First-principles data

According to r2SCAN, an O atom (neighbours Ga at 1.82 Å (which has 4 O), In at 2.16 Å (5 O), In at 2.19 Å (6 O); 3.47 Å from the defect) at an O vacancy holding one H (charge +1; as H on metal; the missing O was bonded to 1 In, 1 Ga and 1 Zn; nearest metals In at 2.1 Å, Zn at 2.4 Å, Ga at 3.3 Å, In at 3.5 Å and Zn at 3.7 Å) in a-InGaZnO4 (low density, 5.24 g/cc) (remark: not checked against measurements; a learned potential made the glass; includes a lasting rearrangement of the glass; without the cell's charged background, about 0.2 eV higher per unit of positive charge; with the core hole its sign may differ) has an initial-state O 1s core-level binding energy shift relative to the O average in the defect-free film of -0.26 eV and a change in the atom's initial-state O 1s binding energy on introducing the defect of -0.61 eV.